DFT results

r2SCAN+SOC run on In2Al3Sb5 [No. 119] finished: harmonic average of the effective mass of holes over crystal directions = 0.125 m_e
rev-vdW-DF2 run on Nb4InGaB2 [P-6m2], neutral Ga-on-In antisite, 32-atom cell finished: electronic DOS in a window of about ±0.4 eV centered on the Fermi energy = 0.336 states/eV per atom
PBEsol run on ScCuSe2 (001) [No. 12], thickness t = 11.7 Å finished: ionization energy = 4.7 eV
r2SCAN+rVV10 run on MoBr4 [No. 12], Se(Br) (site 1 of 3), site fraction 1/24 finished: net magnetic moment of the simulation cell (spin only) = 5 Bohr magnetons, highest spin moment of any atom = 0.814 Bohr magnetons
PBEsol run on Rh3CuAl4 [No. 47], Vac(Al)^{0} (next to 4 Cu and 4 Rh), 32 atoms per supercell, pure elements as reference finished: formation energy E_f = 2.3 eV
r2SCAN run on RbBaHgBi [F-43m] finished: average volume per atom = 39 Å³/atom
HSE06 run on RhPt (001) [No. 129], thickness t = 7.7 Å finished: calculated band-gap energy = 0.0 eV
PBEsol run on PrFe2Si2 (101) [No. 139], thickness t = 7.3 Å finished: surface energy per unit area = 2.4 J m-2
PBEsol run on MgGaAs (001) [No. 5], thickness t = 7.5 Å finished: surface energy per unit area = 0.4 J m-2
PBEsol run on Cr3Pd2, (110)-oriented film, ca. 8 Å thick, outermost chromium exchanged for tantalum finished: net spin moment = 0.1 Bohr magnetons per atom
LDA run on InGa [No. 65] (remark: doubtful: it includes the strain energy of another functional's geometry) finished: ΔE_mix vs. I4/mmm In and I4/mmm Ga = 34.58 meV per atom
LDA run on B1 LuS finished: electronic DOS in a window of about ±0.4 eV centered on the Fermi energy = 0.395 states/eV per atom
PBEsol run on Sc7Co2Se2 [No. 44] finished: electronic DOS in a window of about ±0.4 eV centered on the Fermi energy = 0.866 states/eV per atom, arithmetic mean of the Voigt and Reuss shear moduli = 42.76 GPa, E_Hill = 110.6 GPa, VRH Poisson's ratio = 0.293, vL (polycrystal) = 5.547 km s⁻¹, isotropic aggregate VS = 3.000 km s⁻¹
r2SCAN run on L12 VRh3, Hf(V), site fraction 1/8 finished: energy of substitution = -1.4 eV
PET-OMat-S (machine-learned potential) run on Sc3Ga [No. 221] finished: average volume per atom = 21 Å³/atom
PBEsol run on Sc3MnCu2Pb3 [Amm2] finished: average distance from Mn to its 12 nearest neighbors = 3.041 Å